Simulation summary

formula	symmetry	case	theory	remark	result
MgHfPd₂	Fm3̄m	substitutional titanium impurity at the hafnium site, substitution level 1/8	DFT-HSE06	-	density of states within about 0.4 eV of the Fermi energy 0.509 states/eV per atom
YAu3Ga2	P-1	neutral Y-on-Au antisite (next to 3 Au, 5 Ga and 2 Y), 24-atom cell	DFT (LDA)	-	density of states within about 0.4 eV of the Fermi energy 0.400 states/eV per atom
V₃S₄	P6₃/m	substitutional fluorine impurity at the sulfur site (6-fold site), substitution level 1/16	DFT-r2SCAN	-	density of states within about 0.4 eV of the Fermi energy 0.513 states/eV per atom
Sr₂AgSn₅	I4mm	neutral interstitial hydrogen, cell size N_atoms = 32	DFT-r2SCAN	-	density of states within about 0.4 eV of the Fermi energy 0.365 states/eV per atom
Nb₂MoVS₈	Imm2	-	r2SCAN+D3(BJ)	-	density of states within about 0.4 eV of the Fermi energy 0.582 states/eV per atom
Sc₂Ga₈Al	P4/mmm	-	DFT-PBEsol	-	density of states within about 0.4 eV of the Fermi energy 0.364 states/eV per atom
Co2Hf3Ge4	C2/m	-	DFT-PBEsol	-	density of states within about 0.4 eV of the Fermi energy 0.572 states/eV per atom
Pd₉Ni₂Te	P4/mmm	-	DFT (LDA)	-	density of states within about 0.4 eV of the Fermi energy 1.444 states/eV per atom; spin polarization near the Fermi level -25.10 %; highest spin magnetic moment among all atomic sites 0.630 μ_B
Y₄PtAl₃	Pmm2	-	DFT-PBEsol	-	density of states within about 0.4 eV of the Fermi energy 0.856 states/eV per atom
Ca₂Pd₄AgSb₃	P4̄m2	substitutional indium impurity at the palladium site (site 1 of 3), 12.5% In doping	DFT-HSE06	-	density of states within about 0.4 eV of the Fermi energy 0.324 states/eV per atom
Y2ScAs2	P4/mbm	neutral As interstitial, 30-atom cell	HLE17	-	density of states within about 0.4 eV of the Fermi energy 0.700 states/eV per atom
MoAlN₂	P3m1	substitutional carbon impurity at the nitrogen site (next to 3 Al and 1 Mo), 12.5% C doping	rev-vdW-DF2	-	density of states within about 0.4 eV of the Fermi energy 0.595 states/eV per atom
Pd₃Bi₂S₂	I2₁3	substitutional tungsten impurity at the bismuth site, substitution level 1/8	DFT-PBEsol	-	density of states within about 0.4 eV of the Fermi energy 0.471 states/eV per atom
T′-phase La₂CuO₄	-	substitutional tantalum impurity at the lanthanum site, substitution level 1/10	DFT-r2SCAN	-	density of states within about 0.4 eV of the Fermi energy 0.092 states/eV per atom
Cu₂ZrTe₃	C2/m	substitutional bromine impurity at the tellurium site (next to 2 Cu and 2 Zr), substitution level 1/12	N12	-	density of states within about 0.4 eV of the Fermi energy 0.271 states/eV per atom
Mg₄Zn₃	P6/mmm	substitutional silver impurity at the magnesium site (14-fold site), substitution level 1/24	DFT-PBEsol	-	density of states within about 0.4 eV of the Fermi energy 0.321 states/eV per atom
Ti2TaNbC3	R3m	neutral Ti-on-Ta antisite, 28-atom cell	DFT-HSE06	-	density of states within about 0.4 eV of the Fermi energy 0.435 states/eV per atom
CaZn₄Ge₃	P4/mmm	substitutional silicon impurity at the germanium site (8-fold site), substitution level 1/12	DFT-HSE06	-	density of states within about 0.4 eV of the Fermi energy 0.145 states/eV per atom
RuI3	P63/mcm	neutral O interstitial, 24-atom cell	GAM	doubtful: the cells may differ in a second way, such as a distortion that only some of them made, so their differences needn't come from the stated change	density of states within about 0.4 eV of the Fermi energy 0.676 states/eV per atom
γ-TiAl	P4/mmm	substitutional potassium impurity at the titanium site, substitution level 1/16	DFT-r2SCAN	-	density of states within about 0.4 eV of the Fermi energy 0.815 states/eV per atom
Hf2Ti2SSe7	P3m1	Sc substituting for Ti (site 2 of 2), 25% Sc	rMS-RPBEl	doubtful: the average over energy may be far from the value at the Fermi level itself, and can even change the other way	density of states within about 0.4 eV of the Fermi energy 0.211 states/eV per atom
TiCo₇	Fm3̄m	neutral titanium vacancy defect, cell size N_atoms = 32	DFT-r2SCAN	doubtful	density of states within about 0.4 eV of the Fermi energy 0.750 states/eV per atom; spin polarization near the Fermi level -61.51 %; M_tot per cell 45.14 μ_B; highest spin magnetic moment among all atomic sites 2.017 μ_B
Ta₂W₃Mo₂	C2/m	-	DFT (LDA)	-	density of states within about 0.4 eV of the Fermi energy 0.550 states/eV per atom
La8As3P3N	R-3m	neutral La vacancy (5-fold site), 30-atom cell	DFT (LDA)	-	density of states within about 0.4 eV of the Fermi energy 0.436 states/eV per atom
LaCu₂Ga₃	P6/mmm	neutral copper self-interstitial, cell size N_atoms = 36	optPBE-vdW	-	density of states within about 0.4 eV of the Fermi energy 0.341 states/eV per atom
PdTe₂	P3̄m1	-	HSE12	-	density of states within about 0.4 eV of the Fermi energy 0.332 states/eV per atom
Ti₃Nb₂Ru₅	P1̄	-	vdW-DF3-opt2	-	density of states within about 0.4 eV of the Fermi energy 0.782 states/eV per atom
TiCrN	P4/nmm	-	r2SCAN+rVV10	-	density of states within about 0.4 eV of the Fermi energy 0.509 states/eV per atom
ScPtGaAl	Cmc2₁	substitutional cadmium impurity at the aluminum site, substitution level 1/8	r2SCAN+SOC	-	density of states within about 0.4 eV of the Fermi energy 0.396 states/eV per atom
Y3In4	R-3	Cd substituting for In (8-fold site), 1 in 16	r2SCAN+SOC	-	density of states within about 0.4 eV of the Fermi energy 0.593 states/eV per atom
LaAuSi	P6₃mc	neutral antisite gold on the silicon sublattice, cell size N_atoms = 24	DFT-PBEsol	-	density of states within about 0.4 eV of the Fermi energy 0.590 states/eV per atom
Bi3Se4	R-3m	-	HSE06+D3(BJ)	-	density of states within about 0.4 eV of the Fermi energy 0.307 states/eV per atom